Computed values

Within GW (G₀W₀@r²SCAN), LaVS4 (I41/a) is found to have a calculated band gap of 1.90 eV.
Within r²SCAN, TiMo2SnS8 (P2/m) (at 4 GPa) is found to have a calculated band gap of 0.00 eV.